Simulation summary

Σ3 (112)[1-10] symmetric tilt grain boundary of CsCl-structured RuAl with substitutional Al on Ru sites, 1.15 solute atoms per nm² by GGA-PBEsol (remark: not checked against measurements) -> segregation energy at the most favorable site relative to the corresponding bulk RuAl site, negative if segregating -0.69 eV